Simulation summary

Crystal & System & Theory & Remark & net Rh loading per cycle at T = 300 °C [atoms/nm²] & net Rh loading per cycle at T = 400 °C [atoms/nm²] \\
\hline
rhodium thermal ALD on a Rh(111) substrate with [Rh(Cp)(cod)] as precursor and HI and H$_{2}$ as first and second co-reactants & doses: 10 Pa for 2 s then 100 Pa for 10 s then 100 Pa for 10 s, with 5 s purges, cod: 1,5-cyclooctadiene & a mean-field microkinetic model on r²SCAN+rVV10//rev-vdW-DF2 (worse than guessing on published processes) & this model missed its lab check; the model has no sink for the precursor's carbon, so any that stays limits growth; the slab's lower magnetic state isn't used; self-limited growth & 1.4 & 1.4 \\